Calculated properties

Crystal  Symmetry  Case  Theory  Remark  Result
monoclinic ordered Y2Fe2In0.5Ga0.5  C2/m  -  DFT-HSE06  -  calculated band gap 0.00 eV
MAX-phase GaTi2N(10-10) surface  -  7.7 Å film  DFT-HSE06  -  E_vac − E_F 4.00 eV
tetragonal TlCo2Se2(101) surface  I4/mmm  7.3 Å film  DFT-HSE06  doubtful: the run may have ended in a false, metastable or unconverged electronic or spin state  net magnetic moment μ 0.00 Bohr magnetons per atom
tetragonal Fe4ZrCaSi4  P4/mmm  Al(Si) (5-fold site), 1 in 16  DFT-PBEsol  doubtful: the cells may be in different spin or electronic states, so their differences needn't come from the stated change  unit-cell edge length a 3.827 Å; c-axis lattice parameter 9.695 Å; relative change in volume per atom 0.710 %
orthorhombic NbTl2CsTe2Se2  Fmm2  -  DFT-HSE06  -  E_form -0.75 eV atom⁻¹
tetragonal Cu2Ce2Mg  P4/mbm  -  DFT-r2SCAN  -  DOS within ~0.4 eV of E_F 1.280 states/eV per atom; spin polarization near the Fermi level 40.28 %; maximum local spin moment 0.846 μB
RbNa2Au3Bi2  R-3m  -  DFT-PBEsol  -  unit-cell edge length a 5.820 Å; c-axis lattice parameter 22.12 Å; theoretical density 8.753 g cm⁻³; mean distance to the closest neighbouring atom 2.994 Å; average bond length from Bi to its 3 closest atoms 2.794 Å
Hf2TiNi4Ge4  Immm  neutral Hf vacancy, 33-atom cell, from the pure elements  r2SCAN+rVV10  -  formation enthalpy 3.89 eV
hexagonal Ni3Mg2As  P6_3/mmc  -  PET-OMat-S (machine-learned potential)  -  bulk modulus K 113 GPa
monoclinic GaY4TeSe2  P2/m  Se(Ga)^0, 32-atom cell  DFT-r2SCAN  -  DOS within ~0.4 eV of E_F 0.349 states/eV per atom
Sc5Si3  P63/mcm  Sn substituting for Sc (15-fold site), 1 in 20  DFT-PBEsol  -  energy of substitution 1.07 eV
orthorhombic Ir5Mn(010) surface  Cmmm  22.7 Å film  DFT (LDA)  doubtful: it includes the strain energy of another functional's geometry  surface energy 3.79 J m-2
Ti2Ge  I4/mcm  (101) surface, 3.9 Å film  SCAN+rVV10  -  E_vac − E_F 3.95 eV
hexagonal SnZn3RhLa3Ge  P-6  -  MS-PBEl  doubtful: it includes the strain energy of another functional's geometry  mixing energy relative to La3RhZn3Sn2 and La3RhZn3Ge2 in the P-62m structure 7.401 meV atom⁻¹
BaSc4Al5  P4/mmm  -  DFT-PBEsol  -  atomic volume 21.0 A^3/atom
orthorhombic Sc3As2(010) surface  Pnma  3.9 Å film  HISS  doubtful: it includes the strain energy of another functional's geometry  surface energy 1.47 J m-2